First-principles data

| crystal | space group | case | theory | calculated minimum vertical band gap [eV] | observed |
|---|---|---|---|---|---|
| wurtzite AlP | P63mc | -2.25% biaxial strain in the (0001) plane | hybrid DFT (HSE06) | 3.646 | unstrained AlP (zincblende, F-43m): smallest direct gap 3.58 eV (300 K) |